Computed values

1. MnB2 (space group P6/mmm), -1.6% biaxial strain in the (0001) plane: DFT (PBEsol) total magnetic moment per atom 0.00 μ_B/atom [measured: unstrained MnB2 (AlB2 type, P6/mmm): saturation moment per atom 0.0833 μB (bulk magnetic measurements)]
2. MnBi2S4, sheet, +1% biaxial strain in its plane: WC total magnetic moment per atom 0.71 μ_B/atom
3. Fe3TlSe3 (space group P63/m), spins ferromagnetic: DFT (PBE) total magnetic moment per atom 0.87 μ_B/atom
4. Pd-Co-Sn compound Pd<sub>5</sub>CoSn<sub>2</sub> (space group Pmm2, #25), external pressure of 2.5 GPa: BLYP total magnetic moment per atom 0.21 μ_B/atom
5. Fe-Co-Sn compound FeCo<sub>2</sub>Sn<sub>3</sub> (space group Cmmm, #65), [100] axis strained uniaxially by +0.5%: DFT (PBEsol) total magnetic moment per atom 0.27 μ_B/atom
6. Ni-Pd compound NiPd (space group R-3m, #166): PW91 total magnetic moment per atom 0.52 μ_B/atom
7. Ba5Cr5O14 (space group C2/m): r2SCAN meta-GGA total magnetic moment per atom 0.00 μ_B/atom
8. cobalt indium antimonide (Co<sub>2</sub>InSb) (space group P2<sub>1</sub>, #4): r2SCAN meta-GGA total magnetic moment per atom 0.58 μ_B/atom
9. Sr-Co-Zn-Al compound SrCoZn<sub>2</sub>Al<sub>2</sub> (space group Pmma, #51): DFT (PBE) total magnetic moment per atom 0.00 μ_B/atom
10. lanthanum aluminum manganese oxide (La<sub>3</sub>Al<sub>5</sub>MnO<sub>14</sub>) (space group P321, #150): r2SCAN meta-GGA total magnetic moment per atom 0.13 μ_B/atom
11. iron cobalt lead silicide (Fe<sub>2</sub>Co<sub>4</sub>PbSi) (space group R-3m, #166): DFT (PBE) total magnetic moment per atom 1.18 μ_B/atom
12. magnesium manganese selenide (Mg<sub>2</sub>MnSe<sub>3</sub>) (space group C2/m, #12), (100) plane strained biaxially by +2%: DFT-LDA total magnetic moment per atom 0.00 μ_B/atom